r²SCAN gives GdBO3 [No. 167] a shear modulus of 52 GPa and a Young's modulus of 139 GPa.